Relaxed structures from a DFT study of La on Zr's site next to La on Zr's site in ZrSiO4 (I41/amd)

They can include metastable forms, forms that only their symmetry keeps from distorting, and reference structures, such as a clean host or a free molecule. Many lattices were held, and may come from another functional. Learned potentials proposed many of the starting structures, and made any amorphous part.

A supercell with the defect (2 La, 120 O, 30 Si and 28 Zr atoms, charge +2, net moment 4 μB), relaxed in HSE06:
180
Lattice="-9.9342 3.3114 -8.982 3.3114 9.9342 8.982 9.9342 -3.3114 -8.982" pbc="T T T"
O 0.013 0.827 -16.881
Si 0.073 1.751 -15.58
O -1.188 1.656 -14.583
O 1.256 1.62 -14.501
Zr -3.283 1.692 -14.24
O 3.33 -0.391 -13.58
O -0.049 3.749 -13.146
Zr 0.015 1.674 -12.63
O -4.502 1.546 -12.359
O -2.083 1.692 -12.279
O 2.114 1.698 -12.207
O 2.079 4.878 -11.679
Si -3.32 1.569 -11.254
Zr 6.608 -1.665 -11.224
Si 3.346 1.652 -11.156
Zr 0.009 4.981 -11.223
O -6.583 2.883 -10.979
O 0.013 2.891 -10.788
O 0.014 0.451 -10.741
O 3.302 6.977 -10.322
O -3.418 2.819 -10.159
O 3.337 0.415 -10.12
O 3.354 2.864 -10.094
Si 6.63 1.628 -9.741
Si 0.055 1.683 -9.707
Zr 3.312 4.946 -9.731
Zr -3.32 5.011 -9.723
O -5.422 4.975 -9.355
O 5.429 -1.676 -9.285
O 7.863 -1.654 -9.339
O 5.415 4.934 -9.349
O -1.233 4.971 -9.308
O 1.205 4.97 -9.333
O -5.143 1.858 -9.002
O 5.428 1.605 -8.659
O -1.166 1.711 -8.641
O 1.264 1.67 -8.642
O 1.017 8.272 -8.592
Si -6.685 5.052 -8.363
La 3.29 8.331 -8.266
Si 6.66 -1.68 -8.235
Zr -3.158 1.645 -8.181
Zr 3.351 1.629 -8.224
Si -0.001 4.969 -8.246
O 3.336 -0.462 -7.812
O 3.324 3.661 -7.771
O -3.294 3.759 -7.832
O 3.296 6.051 -7.848
O -3.364 6.182 -7.804
O 6.699 -0.462 -7.152
O 6.613 3.652 -7.198
O 0.026 3.759 -7.168
O -0.019 6.181 -7.16
O -6.621 4.13 -7.06
O 6.627 6.043 -7.132
Zr -0.148 8.241 -6.784
Zr 6.612 1.638 -6.741
Zr 0.083 1.676 -6.745
Si 3.309 4.896 -6.727
Si -3.327 4.957 -6.728
O -4.33 1.655 -6.384
O 2.127 1.642 -6.322
O 4.56 1.628 -6.324
O -1.962 1.652 -6.28
O 8.68 1.739 -6.308
O -4.567 8.245 -6.313
O -2.146 8.274 -6.321
O 4.339 8.36 -6.164
O 1.825 8.485 -5.966
O -2.098 4.947 -5.662
O 4.515 4.946 -5.636
O -4.536 4.98 -5.632
O 2.089 4.965 -5.645
O 8.71 4.964 -5.648
Si 3.343 1.653 -5.26
Si -3.202 1.652 -5.23
Si 9.87 1.662 -5.218
Zr 0 4.942 -5.248
Zr 6.604 4.944 -5.232
Si -3.351 8.244 -5.234
Zr -6.593 4.918 -5.055
Si 3.21 8.336 -5.061
O 0.034 2.877 -4.865
O -6.629 7.037 -4.899
O 0.037 0.431 -4.842
O 6.631 0.421 -4.815
O 6.619 2.857 -4.814
O -0.093 7.003 -4.81
O 0.103 9.436 -4.812
O 6.621 6.984 -4.656
O 3.339 0.426 -4.218
O -3.301 2.867 -4.161
O 3.335 2.867 -4.179
O 9.942 2.876 -4.157
O -3.305 7.033 -4.162
O -3.344 9.469 -4.189
O 3.248 7.065 -4.077
O 3.274 9.528 -3.989
Si 0.008 1.663 -3.802
Zr 9.913 4.972 -3.751
Si -6.637 8.231 -3.764
Si 6.629 1.645 -3.74
Zr -3.28 4.947 -3.733
Zr 3.305 4.968 -3.74
Si 0.012 8.178 -3.717
Si 6.616 8.232 -3.641
O -1.208 4.902 -3.303
O 1.218 4.924 -3.301
O 5.375 4.933 -3.31
O 7.83 4.911 -3.305
O -5.373 4.993 -3.256
O 5.413 1.641 -2.669
O -1.22 1.691 -2.737
O 1.228 1.697 -2.744
O -5.405 8.206 -2.712
O -1.221 8.298 -2.682
O 7.83 1.621 -2.64
O 1.212 8.201 -2.639
O 7.849 8.245 -2.588
O 5.393 8.255 -2.58
Zr 3.327 1.658 -2.331
Si 6.599 4.956 -2.251
Zr -3.331 8.253 -2.263
Si 0.006 4.919 -2.227
Zr 3.316 8.274 -2.162
O -3.241 10.357 -1.916
O -3.306 3.727 -1.833
O 3.317 3.737 -1.816
O 9.902 3.744 -1.834
O -3.272 6.163 -1.825
O 3.28 6.18 -1.801
O 9.903 6.176 -1.833
O 6.566 3.738 -1.163
O -0.004 6.165 -1.17
O 6.596 6.169 -1.172
O 0.101 10.329 -1.177
O 0.003 3.726 -1.097
Zr -0.009 1.608 -0.928
Si -3.214 11.624 -0.928
Si 3.325 4.958 -0.758
Si 9.825 4.959 -0.764
Zr -0.013 8.285 -0.758
Zr 6.638 8.256 -0.715
O 2.068 1.596 -0.458
O -2.09 8.251 -0.343
O 2.081 8.284 -0.307
O 4.527 8.271 -0.288
O -4.342 11.642 0.175
O -2.081 4.926 0.316
O 8.586 4.946 0.288
O 2.096 4.95 0.342
O 4.516 5.04 0.332
Zr 6.563 4.964 0.733
Zr -0.071 5.09 0.737
Si -3.317 8.198 0.733
Si 3.301 8.313 0.76
O 6.623 7.034 1.165
O -0.004 7.095 1.166
O -0.011 9.509 1.158
O 3.046 3.153 1.456
O 0.243 3.17 1.555
O 3.27 7.093 1.838
O 9.934 7.053 1.847
O 3.312 9.522 1.825
Si 6.637 8.255 2.23
Zr 3.334 5.086 2.269
Si -0.019 8.312 2.254
La -3.295 11.636 2.281
O 1.171 4.954 2.668
O 7.861 8.247 3.302
O 1.21 8.296 3.3
O 5.408 8.251 3.285
Zr 3.298 8.305 3.728
O 3.275 6.162 4.156
O 0.029 10.37 4.823
Zr 6.618 8.254 5.154
O 4.534 8.246 5.575
O 2.078 8.262 5.582
Si 3.308 8.231 6.637
O 3.299 9.542 7.596
